Relaxed structures from a DFT study of an In dangling bond (backed by two As and one O) near the interface of Al2O3 on In-terminated InAs(001)

They can include metastable forms and reference structures, such as a clean host or a free molecule. Learned potentials proposed many of the starting structures, and made any amorphous part.

A reaction's end (Al62As40FH2In48O104, net moment 1 μB), relaxed in r2SCAN under constraints:
257
Lattice="12.2171 0 0 0 12.2171 0 -0.1269 -0.2775 28.9809" pbc="T T T"
In 3.355 5.33 0.042
In 2.611 0.248 0.287
H 0.152 6.581 0.261
In 6.112 2.859 0.512
In 6.316 8.732 0.459
In 9.203 11.805 0.606
In 11.838 9.093 0.698
In 8.856 6.316 0.993
As 1.398 4.161 1.477
As 4.483 7.271 1.619
As 1.521 10.534 1.739
As 10.737 1.307 1.847
As 4.378 1.444 1.867
As 7.409 10.556 1.978
As 7.522 4.437 2.079
As 10.671 7.487 2.367
In 3.048 8.896 3.226
In 9.188 2.844 3.376
In 2.876 2.988 3.366
In 0.144 5.717 3.358
In 0.031 12.041 3.403
In 5.893 12.118 3.439
In 5.931 5.998 3.474
In 8.993 9.124 3.591
As 1.532 7.425 4.842
As 1.493 1.373 4.934
As 7.554 1.375 4.875
As 4.433 4.427 4.949
As 10.696 4.359 4.91
As 4.454 10.457 4.874
As 7.496 7.49 4.987
As 10.662 10.595 4.968
In 6.026 2.89 6.423
In 9.114 5.92 6.39
In 12.169 8.933 6.393
In 2.993 12.023 6.436
In 12.152 2.841 6.485
In 2.985 5.978 6.513
In 6.006 9.031 6.499
In 9.07 12.092 6.465
As 7.568 4.421 7.929
As 10.623 7.431 7.938
As 1.449 10.499 7.927
As 4.53 1.332 7.952
As 10.596 1.366 8.004
As 1.448 4.399 7.983
As 4.544 7.472 8.025
As 7.56 10.55 7.996
In 2.99 2.86 9.475
In 9.062 2.911 9.498
In 6.069 5.909 9.531
In 12.095 5.878 9.511
In 9.089 8.962 9.472
In 3.029 9.057 9.476
In 12.132 12.01 9.463
In 6.051 12.08 9.551
As 1.511 7.437 10.87
As 1.427 1.342 10.985
As 4.539 4.332 11.017
As 7.589 7.446 11.044
As 10.624 10.491 10.985
As 7.566 1.422 11.07
As 10.579 4.356 11.092
As 4.503 10.575 11.065
In 2.982 5.92 12.426
In 0.049 8.966 12.386
In 6.03 8.979 12.544
In 9.124 12.061 12.501
In 2.967 -0.075 12.574
In 12.111 2.776 12.585
In 9.102 5.941 12.624
In 6.022 2.877 12.677
As 10.853 7.431 13.903
As 1.449 4.399 13.977
As 4.404 7.463 13.962
As 1.439 10.532 13.995
As 7.507 10.633 13.97
As 10.686 1.185 14.201
As 4.449 1.364 14.235
As 7.476 4.5 14.218
In 9.241 9.094 15.115
In 8.799 2.549 15.358
In 3.182 3.267 15.543
In 0.019 5.896 15.552
H 8.214 7.707 15.633
In 2.951 9.106 15.566
In 5.759 5.962 15.685
In 12.038 11.636 15.743
In 5.872 11.863 15.723
O 7.222 1.289 15.98
O 4.769 10.044 16.137
O 11.012 9.87 16.225
O 4.005 4.992 16.521
O 11.002 5.017 16.85
O 1.416 6.734 16.954
O 6.418 7.503 16.988
O 3.812 7.685 17.216
O 1.187 0.063 17.255
Al 5.206 8.74 17.253
O 2.367 2.61 17.354
O 8.924 2.63 17.41
O 8.524 9.697 17.369
O 9.793 7.611 17.542
O 1.766 9.629 17.488
Al 3.035 6.093 17.582
Al 8.016 7.961 17.606
Al 7.275 1.344 17.748
O 11.452 1.786 17.794
O 8.179 5.303 17.753
Al 9.848 5.865 17.756
Al 10.613 9.203 17.804
O 6.02 0.073 17.926
Al 0.916 1.676 17.946
Al 1.292 8.082 18.107
Al 1.873 11.139 18.415
O 8.657 0.447 18.458
Al 8.203 3.761 18.544
O 5.822 9.645 18.589
Al 8.709 10.949 18.58
Al 9.98 1.739 18.709
O 6.71 2.781 18.687
O 11.941 8.464 18.843
O 10.475 10.69 18.812
O 3.462 11.442 18.904
Al 2.907 3.153 18.966
O 2.581 4.894 18.953
Al 5.138 11.23 19
O 2.342 7.367 19.337
O 5.499 5.12 19.366
O 7.637 7.638 19.363
O 9.951 5.861 19.519
O 1.56 2.158 19.615
O 9.206 3.046 19.84
Al 6.344 6.491 19.88
O 0.809 11.562 19.91
Al 5.762 3.523 19.986
O 8.066 10.205 19.984
O 4.209 2.628 20.052
Al 6.589 9.165 20.214
Al 11.218 11.53 20.168
O 10.631 0.955 20.308
O 5.255 7.836 20.278
Al 1.899 5.747 20.408
O 0.159 6.195 20.359
Al 3.541 7.927 20.522
Al 11.627 7.863 20.487
O 11.517 3.413 20.603
Al 11.056 5.053 20.589
Al 8.973 6.664 20.817
O 5.56 10.776 20.771
O 9.915 8.155 20.983
Al 0.849 2.839 21.069
O 2.973 9.431 21.194
O 7.393 6.047 21.257
Al 10.067 2.402 21.361
Al 1.529 0.002 21.458
O 6.609 3.571 21.516
O 3.08 6.532 21.503
Al 8.944 9.743 21.462
O 10.606 10.568 21.549
O 3.287 0.111 21.598
Al 4.224 1.667 21.643
O 1.707 4.292 21.562
O 5.916 1.126 21.721
O 9.996 5.479 21.936
O 0.326 8.38 21.86
O 7.408 8.745 21.919
Al 4.09 10.667 21.912
O 0.792 1.465 22.164
O 8.768 1.621 22.288
Al 6.589 11.801 22.308
O 8.246 11.135 22.383
O 0.839 10.989 22.492
Al 1.721 9.407 22.561
Al 7.121 2.297 22.701
Al 7 5.05 22.673
O 3.634 2.739 22.859
Al 4.049 6.394 22.949
O 5.233 5.104 23.039
O 10.914 3.088 23.053
O 4.902 7.868 23.081
Al 11.427 10.832 23.116
O 5.346 10.963 23.202
Al 1.579 4.675 23.349
O 0.188 5.725 23.3
Al 6.598 8.067 23.343
Al 8.976 0.195 23.442
O 10.841 0.269 23.528
O 8.077 3.899 23.5
Al 10.692 5.007 23.549
Al -0.086 7.592 23.482
O 3.024 10.332 23.476
Al 12.019 1.8 23.703
O 7.202 0.584 23.819
Al 4.632 3.665 23.911
O 7.292 6.506 23.932
O 1.57 8.272 23.927
O 2.901 5.624 24.092
O 10.546 6.911 24.112
O 6.027 2.657 24.209
O 11.482 9.424 24.19
O 1.064 3.304 24.312
Al 4.15 11.224 24.443
O 6.593 9.005 24.923
O 8.945 11.287 24.934
O 4.373 0.593 25.079
Al 8.382 3.623 25.183
O 0.403 1.174 25.342
Al 6.4 1.223 25.308
O 9.987 4.463 25.318
Al 2.384 9.07 25.346
Al 7.474 10.431 25.483
O 4.434 4.372 25.58
O 3.566 7.773 25.648
Al 7.236 6.304 25.716
Al 3.68 5.999 25.781
Al 10.353 6.88 25.822
O 4.162 10.107 25.8
O 1.45 10.597 25.753
O 8.12 2.002 25.874
Al 1.258 2.671 25.941
Al 12.009 9.432 25.925
Al 5.161 8.451 26.035
O 7.224 4.561 26.192
O 6.425 11.676 26.195
O 5.633 6.736 26.298
Al 0.592 -0.23 26.397
O 11.763 5.905 26.406
O 8.691 7.007 26.421
O 1.09 8.296 26.463
O 11.368 10.979 26.516
Al 9.665 11.117 26.543
Al 4.016 1.305 26.635
Al 5.644 3.881 26.731
O 10.712 8.391 26.702
O 5.598 2.1 26.787
O 2.695 2.32 26.783
Al 10.925 4.306 26.913
O 8.398 9.883 26.887
O 0.251 3.45 27.141
O 2.502 5.806 27.141
Al 0.943 6.694 27.13
Al 5.087 10.923 27.098
Al 8.724 1.753 27.544
O 5.54 9.31 27.647
O 9.417 0.148 27.687
O 10.086 2.844 27.657
Al 9.12 8.478 27.652
O 4.023 -0.097 27.777
O 0.862 0.467 28.022
F 10.379 5.258 28.33
O 5.07 4.198 28.375
In 11.881 2.164 28.766
O 0.538 7.023 28.848
O 8.021 7.623 28.84
O 7.623 1.595 28.867
O 9.994 9.643 28.882

A reaction's end (Al62As40FH2In48O104, net moment 1 μB), relaxed in r2SCAN:
257
Lattice="12.2171 0 0 0 12.2171 0 -0.1269 -0.2775 28.9809" pbc="T T T"
O 0.788 7.349 0.02
In 6.389 8.255 0.023
In 3.266 5.383 0.11
In 2.635 0.22 0.332
In 6.107 2.956 0.588
In 9.242 11.659 0.641
In 11.97 8.954 0.708
In 9.228 6.17 0.963
As 1.419 4.065 1.497
H 10.844 5.287 1.575
As 4.52 7.261 1.593
As 7.28 10.365 1.749
As 10.708 1.257 1.849
As 1.526 10.557 1.79
As 4.416 1.434 1.878
As 7.588 4.513 2.083
As 10.709 7.664 2.584
In 0.117 5.677 3.225
In 3.095 8.921 3.192
In 5.977 12.019 3.304
In 9.173 2.839 3.354
In 2.896 2.929 3.389
In 0.019 12.035 3.421
In 5.944 5.99 3.457
In 8.788 9.19 3.542
As 7.564 1.309 4.823
As 1.576 7.362 4.758
As 10.717 4.34 4.88
As 4.46 4.396 4.937
As 4.505 10.456 4.851
As 10.633 10.528 4.92
As 1.489 1.347 4.961
As 7.476 7.471 5.01
In 9.137 5.897 6.35
In -0.024 8.867 6.304
In 6.049 2.838 6.378
In 3.012 11.987 6.41
In 9.082 12.057 6.434
In 12.153 2.838 6.474
In 3.005 5.959 6.475
In 5.995 9.014 6.506
As 4.541 1.306 7.933
As 7.582 4.389 7.889
As 10.643 7.408 7.905
As 1.446 10.452 7.875
As 10.599 1.341 7.982
As 1.463 4.389 7.965
As 4.538 7.447 8.023
As 7.568 10.533 7.988
In 3 2.84 9.449
In 9.106 8.94 9.442
In 12.139 11.973 9.422
In 9.063 2.886 9.475
In 6.083 5.878 9.498
In 12.107 5.861 9.489
In 3.016 9.035 9.458
In 6.056 12.062 9.539
As 1.511 7.416 10.865
As 1.428 1.317 10.954
As 4.545 4.315 10.997
As 7.598 7.424 11.016
As 10.633 10.469 10.966
As 4.5 10.554 11.046
As 7.57 1.404 11.059
As 10.584 4.336 11.07
In 2.993 5.905 12.416
In 0.047 8.941 12.379
In 6.037 8.96 12.524
In 9.126 12.035 12.483
In 2.964 -0.094 12.557
In 12.12 2.758 12.564
In 9.109 5.925 12.607
In 6.022 2.861 12.662
As 10.845 7.418 13.904
As 1.444 4.392 13.966
As 4.412 7.453 13.954
As 1.439 10.509 13.984
As 7.506 10.617 13.961
As 10.682 1.17 14.181
As 4.44 1.356 14.218
As 7.478 4.486 14.202
In 9.225 9.073 15.13
In 8.793 2.53 15.35
In 3.185 3.269 15.533
In 0.015 5.89 15.557
H 8.217 7.676 15.632
In 2.95 9.093 15.572
In 5.777 5.963 15.685
In 12.028 11.614 15.724
In 5.862 11.859 15.711
O 7.209 1.283 15.97
O 4.77 10.038 16.129
O 10.994 9.862 16.233
O 4.01 4.999 16.506
O 11.026 5.021 16.887
O 1.415 6.748 16.947
O 6.422 7.507 16.989
O 1.171 0.063 17.226
O 3.814 7.69 17.205
O 2.354 2.619 17.335
Al 5.21 8.743 17.255
O 8.894 2.626 17.404
O 8.514 9.679 17.388
O 1.747 9.628 17.477
Al 3.035 6.1 17.567
O 9.79 7.604 17.564
Al 8.011 7.94 17.645
Al 7.253 1.348 17.742
O 8.18 5.303 17.727
O 11.424 1.774 17.783
Al 9.85 5.857 17.776
Al 10.597 9.204 17.82
O 5.994 0.079 17.907
Al 0.893 1.677 17.91
Al 1.276 8.087 18.115
Al 1.851 11.143 18.399
O 8.629 0.441 18.453
Al 8.175 3.766 18.535
O 5.811 9.65 18.596
Al 8.689 10.943 18.59
Al 9.953 1.735 18.707
O 6.677 2.787 18.683
O 10.454 10.692 18.822
O 2.575 4.906 18.932
O 11.932 8.48 18.865
O 3.441 11.446 18.881
Al 2.884 3.159 18.96
Al 5.117 11.239 18.989
O 2.337 7.378 19.338
O 5.518 5.14 19.381
O 7.625 7.628 19.397
O 9.909 5.845 19.543
O 1.532 2.148 19.573
O 9.156 3.028 19.833
Al 6.326 6.51 19.948
O 0.788 11.565 19.891
Al 5.748 3.538 20.001
O 8.051 10.205 20
O 4.178 2.668 20.074
Al 6.56 9.193 20.241
Al 11.2 11.53 20.18
O 10.607 0.956 20.311
O 5.235 7.858 20.303
Al 1.884 5.756 20.39
O 0.142 6.215 20.357
Al 3.519 7.942 20.545
Al 11.625 7.891 20.52
O 11.469 3.427 20.556
Al 11.044 5.075 20.611
Al 8.959 6.669 20.848
O 5.544 10.814 20.757
Al 0.787 2.818 21.005
O 9.904 8.159 21.009
O 2.968 9.464 21.184
O 7.373 6.095 21.338
Al 1.519 0.009 21.433
Al 10.03 2.41 21.356
O 6.578 3.607 21.541
O 1.681 4.256 21.488
O 3.046 6.537 21.515
Al 8.92 9.757 21.488
O 3.272 0.165 21.568
O 10.593 10.561 21.562
Al 4.188 1.724 21.68
O 5.877 1.166 21.763
O 0.357 8.378 21.886
Al 4.079 10.722 21.895
O 9.986 5.49 21.965
O 7.377 8.775 21.958
O 0.767 1.467 22.126
O 8.738 1.646 22.304
Al 6.581 11.847 22.336
O 8.235 11.169 22.393
O 0.821 11.003 22.468
Al 1.741 9.442 22.575
Al 7.095 2.337 22.728
Al 6.949 5.091 22.735
O 3.582 2.802 22.904
O 10.903 3.075 23.01
O 5.178 5.149 23.039
Al 3.99 6.438 22.987
O 4.852 7.91 23.09
Al 11.427 10.824 23.127
O 5.35 10.966 23.193
Al 1.553 4.575 23.269
O 0.208 5.686 23.251
Al 6.546 8.112 23.388
O 3.01 10.432 23.427
Al 8.961 0.216 23.466
O 10.826 0.264 23.529
O 8.028 3.931 23.535
Al 0.005 7.562 23.5
Al 10.708 4.993 23.559
Al 12.007 1.782 23.681
O 7.189 0.622 23.845
Al 4.608 3.727 23.945
O 1.714 8.242 23.902
O 2.813 5.556 24.063
O 7.181 6.546 24.053
O 5.98 2.69 24.229
O 10.644 6.894 24.152
O 11.583 9.412 24.196
O 0.987 3.268 24.285
Al 4.158 11.202 24.442
O 6.573 9.054 24.96
O 8.935 11.309 24.969
O 4.37 0.563 25.101
Al 8.35 3.653 25.217
O 0.443 1.115 25.311
Al 6.383 1.256 25.335
O 9.995 4.411 25.294
Al 2.467 8.959 25.409
O 4.487 4.546 25.606
Al 7.485 10.443 25.562
O 3.723 7.608 25.711
Al 3.335 5.877 25.761
O 4.13 10.041 25.785
O 1.495 10.512 25.833
O 8.093 2.03 25.909
Al 1.207 2.648 25.92
Al 7.316 6.386 25.852
Al 10.443 6.904 25.857
Al 12.099 9.428 25.94
O 7.215 4.619 26.241
Al 5.23 8.472 26.15
O 6.41 11.694 26.222
O 8.801 7.095 26.396
O 1.136 8.163 26.379
Al 0.647 11.96 26.406
O 11.72 5.863 26.547
O 11.4 10.993 26.486
Al 3.983 1.355 26.613
Al 9.7 11.138 26.564
O 2.714 2.441 26.666
O 10.832 8.404 26.735
O 5.553 2.16 26.769
Al 5.627 3.942 26.789
Al 10.866 4.266 26.916
O 6.05 7.059 26.865
O 8.458 9.873 26.93
O 0.19 3.383 27.13
Al 5.03 10.979 27.091
O 2.345 5.706 27.189
Al 0.846 6.707 27.34
Al 8.689 1.74 27.587
O 3.945 -0.05 27.742
O 9.388 0.13 27.739
O 10.075 2.804 27.712
Al 9.256 8.487 27.688
O 5.483 9.431 27.715
O 0.926 0.481 28.015
F 9.884 5.254 28.075
O 5.008 4.237 28.417
In 11.861 2.114 28.776
O 7.549 1.658 28.863
O 8.296 7.554 28.924
O 10.145 9.631 28.897

A reaction's end (Al62As40FH2In48O104, net moment 1 μB), relaxed in r2SCAN:
257
Lattice="12.2171 0 0 0 12.2171 0 -0.1269 -0.2775 28.9809" pbc="T T T"
In 3.315 5.424 0.011
O 10.292 10.158 0.138
In 2.679 0.24 0.321
In 6.373 8.769 0.481
In 6.178 2.974 0.593
In 12.115 9.136 0.621
In 9.248 12.008 0.699
In 8.972 6.312 0.936
As 1.418 4.192 1.445
As 4.508 7.323 1.611
As 4.433 1.497 1.865
As 1.585 10.65 1.886
As 10.816 1.415 1.956
As 7.461 10.621 1.968
As 7.561 4.544 2.148
As 10.8 7.54 2.213
In 2.898 3.027 3.342
In 0.168 5.768 3.308
In 3.1 8.955 3.253
In 9.208 2.937 3.437
In 5.926 12.157 3.44
In 5.926 6.061 3.503
In 9.093 9.125 3.491
In 0.051 12.094 3.501
As 1.558 7.457 4.828
As 7.58 1.415 4.885
As 10.74 4.452 4.929
As 7.549 7.562 4.947
As 4.501 10.509 4.9
As 1.529 1.454 4.97
As 4.434 4.467 4.952
As 10.668 10.6 4.979
In 6.039 2.934 6.416
In 9.123 5.987 6.387
In -0.02 8.957 6.388
In 3.02 12.074 6.441
In 12.176 2.915 6.5
In 2.992 6.02 6.515
In 6.064 9.079 6.492
In 9.088 12.118 6.464
As 7.58 4.471 7.917
As 10.634 7.481 7.945
As 1.463 10.544 7.915
As 4.547 1.384 7.959
As 10.61 1.416 7.99
As 1.463 4.459 8.008
As 4.571 7.52 8.004
As 7.578 10.6 8.014
In 12.143 12.058 9.447
In 2.998 2.9 9.478
In 9.07 2.958 9.484
In 6.073 5.948 9.519
In 12.086 5.921 9.517
In 9.101 9.007 9.476
In 3.041 9.095 9.454
In 6.057 -0.09 9.554
As 1.506 7.487 10.854
As 1.428 1.384 10.986
As 4.544 4.374 11.016
As 7.598 7.478 11.035
As 10.627 10.552 10.974
As 7.569 1.477 11.064
As 10.573 4.398 11.101
As 4.496 10.619 11.052
In 2.952 5.944 12.4
In 0.036 9.011 12.362
In 9.119 -0.106 12.488
In 6.023 9.01 12.505
In 2.973 -0.029 12.571
In 12.101 2.808 12.583
In 9.104 5.989 12.637
In 6.023 2.919 12.677
As 4.372 7.506 13.909
As 10.84 7.507 13.907
As 7.495 10.663 13.93
As 1.434 4.428 13.982
As 1.409 10.587 13.973
As 10.656 1.234 14.21
As 4.465 1.39 14.238
As 7.467 4.544 14.224
In 9.215 9.163 15.143
In 8.782 2.605 15.392
In 3.172 3.278 15.535
In -0.014 5.934 15.534
In 2.916 9.139 15.507
In 5.695 5.996 15.626
H 8.236 7.724 15.655
In 12.001 11.669 15.721
In 5.897 11.869 15.717
O 7.21 1.327 16.012
O 4.719 10.086 16.115
O 10.998 9.894 16.26
O 3.991 4.999 16.526
O 10.832 5.121 16.735
O 6.361 7.54 16.911
O 1.365 6.686 17.003
O 3.745 7.692 17.139
O 1.16 0.066 17.235
Al 5.135 8.754 17.201
O 8.268 9.831 17.236
O 2.367 2.599 17.349
O 8.931 2.676 17.443
Al 7.934 8.089 17.544
O 1.732 9.621 17.486
Al 3.013 6.085 17.594
O 9.723 7.737 17.601
Al 7.255 1.353 17.777
O 11.452 1.802 17.82
Al 9.77 5.96 17.754
Al 10.74 9.186 17.845
O 6.011 0.066 17.944
Al 0.916 1.672 17.948
O 8.123 5.346 17.883
Al 1.329 8.061 18.126
Al 1.84 11.138 18.388
O 8.657 0.464 18.454
Al 8.654 10.955 18.512
Al 8.205 3.775 18.596
O 5.662 9.614 18.599
Al 9.973 1.757 18.726
O 6.717 2.781 18.741
O 10.415 10.656 18.788
O 11.99 8.439 18.907
O 3.407 11.489 18.922
Al 2.923 3.12 18.96
O 2.592 4.854 18.967
Al 5.081 11.232 18.984
O 2.415 7.333 19.31
O 7.534 7.732 19.271
O 5.472 5.117 19.426
O 10.051 5.902 19.49
O 1.591 2.115 19.62
Al 6.38 6.492 19.824
O 9.207 3.055 19.886
O 8.017 10.225 19.936
O 0.764 11.526 19.88
Al 5.768 3.531 20.032
O 4.222 2.61 20.066
Al 11.171 11.51 20.14
Al 6.555 9.146 20.161
O 10.594 0.932 20.321
Al 1.942 5.685 20.437
O 0.231 6.161 20.355
O 5.267 7.797 20.355
O 11.553 3.371 20.529
Al 11.134 5.016 20.539
Al 11.615 7.797 20.543
Al 3.558 7.895 20.53
O 5.525 10.773 20.755
Al 9.075 6.585 20.853
O 9.873 8.145 20.96
Al 0.856 2.799 21.072
O 7.465 6.02 21.165
O 2.961 9.398 21.224
Al 1.507 -0.057 21.417
Al 10.085 2.388 21.386
Al 8.915 9.724 21.403
O 3.099 6.506 21.507
O 10.588 10.53 21.504
O 3.268 0.065 21.611
Al 4.211 1.613 21.611
O 6.667 3.547 21.564
O 1.724 4.238 21.608
O 5.907 1.048 21.65
O 10.105 5.484 21.878
O 0.263 8.278 21.944
O 7.333 8.802 21.895
Al 4.063 10.638 21.906
O 0.808 1.398 22.131
Al 6.58 11.696 22.225
O 8.264 11.142 22.337
O 8.749 1.661 22.352
Al 1.63 9.328 22.483
O 0.819 10.928 22.458
Al 7.045 2.135 22.603
Al 7.066 5.092 22.633
O 3.795 2.669 22.892
O 10.949 2.982 22.978
O 5.272 5.128 23.012
Al 4.039 6.39 22.966
Al 11.391 10.765 23.079
O 4.802 7.914 23.217
O 5.35 10.882 23.161
Al 6.52 8.171 23.331
Al 8.955 0.175 23.439
Al 1.526 4.611 23.398
O 0.128 5.618 23.437
O 10.822 0.209 23.51
O 8.417 4.312 23.519
Al 10.448 4.935 23.593
O 2.988 10.391 23.584
Al 12.051 1.707 23.675
O 7.14 0.536 23.782
O 7.223 6.611 23.812
Al -0.025 7.448 23.762
O 1.718 8.244 23.836
Al 4.754 3.671 23.9
O 2.874 5.612 24.081
O 6.293 2.777 24.171
O 10.432 6.739 24.242
O 11.426 9.383 24.162
O 1.095 3.151 24.284
Al 4.248 11.296 24.423
O 8.905 11.301 24.948
O 4.47 0.664 25.041
O 6.61 9.011 24.974
Al 8.344 3.59 25.116
Al 2.596 9.198 25.05
O 0.568 0.931 25.262
Al 6.47 1.23 25.322
O 10.053 4.148 25.365
O 4.417 4.356 25.544
Al 7.129 6.245 25.525
Al 7.494 10.41 25.579
O 0.256 7.543 25.676
Al 3.573 5.991 25.763
O 3.44 7.817 25.81
O 4.213 10.143 25.753
O 8.168 1.982 25.905
Al 1.3 2.487 25.899
Al 11.909 9.283 25.888
Al 10.486 6.886 25.971
O 1.38 10.17 25.975
O 7.149 4.541 26.082
Al 5.119 8.429 26.057
O 5.564 6.707 26.19
O 6.437 11.684 26.214
O 8.657 6.719 26.314
O 11.347 10.912 26.437
Al 0.642 11.786 26.411
Al 9.682 11.244 26.532
Al 4.079 1.308 26.639
O 5.639 2.133 26.748
Al 5.608 3.909 26.741
O 2.728 2.274 26.797
Al 10.866 4.075 26.927
O 10.549 8.428 26.877
O 0.196 3.21 27.031
O 8.435 10.022 27.024
O 2.359 5.694 27.063
O 11.427 5.748 27.059
H 8.659 6.143 27.125
Al 0.798 6.628 27.131
Al 5.115 10.907 27.111
Al 8.743 1.802 27.613
O 5.548 9.29 27.64
O 9.531 0.241 27.719
O 4.05 -0.11 27.754
O 10.113 2.842 27.95
O 0.924 0.323 28
Al 9.252 8.841 28.017
F 9.111 5.1 28.1
O 5.05 4.233 28.377
O 0.944 7.722 28.431
In 11.998 2.061 28.802
O 8.123 7.731 28.827
O 7.597 1.57 28.886
